the reaction CH2CHCH* → CHCHCH* + H* on N/Ti-terminated TiN(100) was studied in rev-vdW-DF2 (remark: not checked against measurements), where its reaction energy with each species adsorbed separately equals 1.02 eV.

the decomposition SiH₂I* → SiH₂* + I* over Si-terminated IrSi(011), indexed with b < a < c was studied in harmonic transition-state theory on optB88-vdW//rev-vdW-DF2 (remark: the same calculation in rev-vdW-DF2 missed its lab check on barriers), where its log10 of the forward rate coefficient in s⁻¹ at 200 °C equals 11.7, its log10 of the forward rate coefficient in s⁻¹ at 300 °C equals 11.9, its log10 of the forward rate coefficient in s⁻¹ at 400 °C equals 12.0 and its log10 of the reverse reaction rate per site in s⁻¹ at unit coverages and 300 °C equals 9.5.

Within LDA, rock-salt Al₀.₆₇Sc₀.₃₃N doped with 4.17 at.% Lu (cation basis) (stress-free, one quasi-random Al30Sc16Lu2N48 cell) (remark: not checked against measurements) is found to have a lattice parameter a of 4.209 angstrom.

an N(Si)2 dangling-bond defect near the Si(001)/Si₃N₄ interface (4.2 Å into the amorphous Si3N4 from interface 2) was studied in HSE06 (remark: one site in one model; one charge is only metastable; the glass itself may hold the carrier; this method missed its lab check), where its defect level (0/-1) above E_V of silicon equals -0.49 eV.

Within PBE0-D3(BJ) on r2SCAN+rVV10 geometries, the reaction Si-N + HF → Si-F + H-N of one molecule with one Si-N bond in Hf₂Si₂O₅N₂ (amorphous) (at one 1.7 Å bond picked as typical, with the attacked Si bonded to 2 O and 2 N, and the leaving N to 3 Si at angles of 122° and 123° to the bond) (remark: a learned potential made the glass; the attacked bond doesn't fully break; a higher saddle may lie on the way) is found to have a calculated E_g (Γ point, TS) of 4.94 eV.

An In atom (neighbours O at 2.05, 2.09, 2.14, 2.18 and 2.32 Å; nearest metal Zn at 2.99 Å; 2.54 Å from the defect) at an O vacancy (charge +2; the missing O was bonded to 3 In and 1 Zn; nearest metals Zn at 2.1 Å, In at 2.2 Å, In at 2.5 Å, In at 2.7 Å and Zn at 3.4 Å) in amorphous In-Zn oxide (In:Zn = 1:1) was studied in LAK ΔSCF on r2SCAN geometries (remark: not checked against measurements; a learned potential made the glass; without the cell's charged background, about 0.2 eV higher per unit of positive charge), where its In 3d core-level binding energy shift relative to the In average in the defect-free film equals 0.35 eV.

H⁺ bound to O at the 180° (100) domain wall in orthorhombic Pca2_1 HfO₂ (with the tetragonal pattern kept and the polar layers in register, charge +1, defect at (0.25, 0.75, 0.25) of the non-polar parent's cell, 3-fold O site, one defect per 51 Å² of wall) was studied in r2SCAN+rVV10 (remark: not checked against measurements; the fixed cell favours places midway through a step; uncorrected for its images' field, which can attract the wall), where its defect binding energy at the domain wall, where positive values favor binding equals 0.007 eV.

the CH₂OH adsorbate on Ru(10-15) was studied in optB88-vdW//rev-vdW-DF2 (remark: the same calculation in rev-vdW-DF2 missed its lab check), where its E_form (ref. CH₄(g), H₂O(g), H₂(g)) equals 0.35 eV.

substitutional N on the O site in amorphous Ga-Zn-O (Ga:Zn = 1:2) (at an O site originally bonded to Ga at 1.92 Å, Zn at 1.96 Å, Zn at 1.99 Å, Zn at 2.09 Å) was studied in HSE06 (relaxed in HSE06) (remark: a learned potential made the glass; not checked against measurements, and a related check on crystals missed; one site in one model), where its donor ionization energy (+/0) equals 1.24 eV, its (0/−) thermodynamic transition level below the conduction band edge equals 1.58 eV, its (+/−) thermodynamic transition level above the valence band edge equals 1.18 eV, its (+/0) thermodynamic transition level above the valence band edge equals 1.35 eV and its acceptor ionization energy (0/−) equals 1.01 eV.

An O atom (bonded to 2 In, 1 Ga and 1 Zn; 2.69 Å from the defect) at an O vacancy holding one H (charge -1; as H on metal; the missing O was bonded to 1 Ga and 2 Zn; nearest metals In at 1.6 Å, In at 1.8 Å, Zn at 1.9 Å, Zn at 3.5 Å and In at 3.6 Å) in In-Ga-Zn oxide (amorphous, 5:1:3 metal atomic ratio) was studied in r2SCAN (remark: such values missed their lab check; a learned potential made the glass; it may ionize in a larger cell; metals trap two of the electrons, and in HSE06 such forms are almost never as stable as charge +1), where its ¹⁷O quadrupolar coupling constant C_Q equals -3.23 MHz and its asymmetry η_Q of the quadrupole coupling tensor equals 0.56.

H₃PO₄ attack on a Ga(OH)₂(H₂O)-AsH₂ cluster representing GaAs with Ga–As bond rupture in aqueous medium (2 further explicit waters, etchant at 1 mol/L, a path on which the metal first binds the new group) was studied in PBE0-D3(BJ)/SMD//B3LYP-D4 (remark: this method missed its lab check; in ωB97M-V/SMD it lies below a neighboring minimum, so is no barrier from that side; includes the metal's uptake of water; the metal may hold too few waters), where its G(TS3, Ga-As breaking) − ΣG(isolated reactants) at 25 °C equals -7.5 kJ mol⁻¹.

The band of the Zr-Cl stretch of Cl bonded to Zr (mixed with the skeletal bend at Hf bonded to five O; one mode per cell) at the reacting site after the step Hf-O-H* + ZrCl4 → Hf-O-ZrCl3* + HCl (earlier: HfCl4 binds at O-H and loses Cl as HCl, then H2O replaces the grafted group's Cl with OH, releasing HCl (three times)) on α-cristobalite SiO₂(101) surface with 4.9 single silanol groups per nm² (1.6 nm² cell) was studied in r2SCAN+rVV10 (remark: not checked against measurements; the product may have lower forms; less sure, as it couples to atoms that were held), where its infrared intensity I_⊥ (per cell, field perpendicular to the surface plane) equals 1.1 km/mol.

the fragmentation of an isolated TiF₄(PH₃) molecule into TiF₄⁻ and PH₃ upon electron attachment was studied in r2SCAN-D4//ωB97X-D3(BJ) (remark: not checked against measurements), where its thermochemical threshold E_th(0 K) equals -0.94 eV.

An O atom (in ClMoO2; bonded to Mo, and to Zn of the surface) of the adsorbed product of the step O-H* + MoO2Cl2 → O-MoO2Cl* + HCl on hydroxylated wz-ZnO(0001) (5.6 μ-OH nm⁻²) (coverage 0.92 per nm²) was studied in r2SCAN ΔSCF on r2SCAN+rVV10 geometries (remark: its lab check passed, but had no case like this; the slab has an unscreened polarization field; the slab's own field lowers the top's lines by roughly 0.2 eV against the substrate's; the product may have lower forms), where its ΔBE_initial(O 1s) vs. substrate peak equals 0.39 eV.

A Zn atom (neighbours O at 1.86, 1.88 and 1.91 Å; nearest metal Ga at 3.06 Å; 4.64 Å from the defect) at an O vacancy holding two H (charge +1; as H2; the missing O was bonded to 1 Ga and 2 Zn; nearest metals Ga at 1.8 Å, Zn at 2.6 Å, Zn at 2.8 Å, In at 3.1 Å and Ga at 3.7 Å) in amorphous InGaZnO4 of low density (4.75 g/cm³) was studied in r2SCAN (remark: a learned potential made the glass; the structure isn't a minimum in HSE06; this form is never the stable one in HSE06), where its atomic s spin population ρ_s in the PAW sphere equals 0.004 electrons, its p component of the local spin magnetization in the PAW sphere equals 0.003 electrons and its n_d↑ − n_d↓ in the atom's PAW sphere equals 0.001 electrons.

Within CCSD(T)//ωB97X-D3(BJ), the TiF(OH)₂⁻ + F dissociation channel of electron attachment to an isolated TiF₂(OH)₂ molecule (remark: not checked against measurements; spin-contaminated) is found to have a thermochemical threshold E_th(0 K) of 5.38 eV.

Within HISS + transition-state theory with r2SCAN prefactors, interstitial H in amorphous In-Ga-Zn oxide (In:Ga:Zn = 2:2:1) (168-atom sample no. 4) (remark: a learned potential made the glass; the activation energy is too high, to judge by measurements) is found to have a log D (base 10, D in cm²/s) at 100 °C with E_F pinned at the CBM and trapping in the -1 charge state of -24.4, a log D (base 10, D in cm²/s) at 200 °C with E_F pinned at the CBM and trapping in the -1 charge state of -19.5, a log D (base 10, D in cm²/s) at 300 °C with E_F pinned at the CBM and trapping in the -1 charge state of -16.3 and a log D (base 10, D in cm²/s) at 400 °C with E_F pinned at the CBM and trapping in the -1 charge state of -14.1.

Within r2SCAN, flat, adsorbate-free Si-terminated (10-10) surface of C40-VSi₂ (cut with its top layer 0.64 Å above the next (Si) layer, termination variant 1, primitive surface cell) is found to have a Δd_12 of -10.3 %.

Pt2Mo-type VNi₂ in Immm, no. 71 ((101) top surface, current along [010], single crystal with fully diffuse surfaces) was studied in r2SCAN + a Boltzmann size-effect model (remark: not checked against measurements; its bulk resistivity comes from a calculation that missed its lab check), where its film resistivity ρ at t = 5 nm, T = 295 K equals 21.8 μΩ-cm, its film resistivity ρ at t = 10 nm, T = 295 K equals 17.7 μΩ-cm and its film resistivity ρ at t = 20 nm, T = 295 K equals 15.6 μΩ-cm.

C on Al's site next to interstitial O in alpha-Al2O3 in R-3c (charge -3) was studied in r2SCAN (remark: such values missed their lab check), where its initial-state shift in O 1s core-electron binding energy (ΔCEBE) from its perfect-crystal value, for a single atom 2.8 Å from the defect center equals -1.60 eV, its initial-state shift in O 1s core-electron binding energy (ΔCEBE) from its perfect-crystal value, for a single atom 3.0 Å from the defect center equals -2.48 eV, its initial-state ΔE_B(O 1s), defective minus perfect crystal, for a single atom 3.2 Å from the defect centre (lower signed value of 2 site types there) equals -2.31 eV, its initial-state ΔE_B(O 1s) w.r.t. perfect crystal (one atom at r = 3.2 Å from defect center, higher-valued of 2 site types at this r) equals -1.01 eV and its initial-state shift in O 1s core-electron binding energy (ΔCEBE) from its perfect-crystal value, for a single atom 3.5 Å from the defect center equals -0.96 eV.

Within rev-vdW-DF2//r2SCAN+rVV10, the reaction SiH3CH3(g) → SiH2CH3* + H* (dissociative adsorption) at the two atoms of one dimer (bare Si and bare Si) on clean Si(001)-2×1 with a single As atom immediately beneath the site (2.36 nm² cell) (remark: not checked against measurements) is found to have a ΔE_rxn from the separated reactants to the product of -1.98 eV.

Within PBEsol + non-self-consistent spin-orbit coupling on rescaled r2SCAN geometries, a freestanding 1.78-nm-thick (111)-oriented thin film of Ir in Fm-3m, no. 225 (8 atomic layers, with 7.8 F atoms/nm² adsorbed in an ordered layer on the top face, 300 K, current along [10-1]) (remark: not checked against measurements) is found to have a ballistic conductance per unit width G/W of 30.5 G₀/nm, a conductance per unit cross-section in the ballistic limit of 1.33 ×10¹⁵ S/m², a ballistic conductance per area normalized to the bulk value of 0.687, an electrical conductivity normalized to the bulk value for the same constant relaxation time of 0.478 and a ballistic conductance normalized to the clean-film value in the same crystallographic direction of 0.808.

Within ωB97M-V//r2SCAN+rVV10, the etch step *HfCl + HCl(g) → *HfCl-Cl + H (on 1 O) (HCl splitting its H-Cl bond; once the site has reacted with 1 HCl) on HfO₂(001) (monoclinic phase, bare surface) (1.06 nm² cell) (remark: not checked against measurements; the surface is metastable, as it has a lower form) is found to have an activation energy E_a, referenced to the adsorbed state of 0.13 eV, a TS energy relative to separated reactants of -0.17 eV, a backward reaction barrier of 1.00 eV and an effective activation energy E_a,eff (largest uphill climb from any state to a later one) of 0.13 eV.

the gas-phase dissociation HfH2F → HfHF + H was studied in ωB97M-V//ωB97X-D3(BJ) (remark: not checked against measurements; a structure keeps a stray imaginary mode; spin-contaminated), where its BDE(0 K) equals 3.17 eV.